Crystal; Symmetry; System; Functional; Remark; Result
Sn2HfS6; P-3m1; on the lattice of HfSn2Se6; r2SCAN+D3(BJ); without LO-TO splitting; highest phonon wavenumber at q = 0 (without LO–TO splitting) 333 cm-1
Sn2Ge3Se2TeS2; Cm; -; r2SCAN; -; "direction-averaged hole mass mh (harmonic mean) 0.246 m_0; highest zone-center phonon frequency of the computed cell 252.2 cm-1"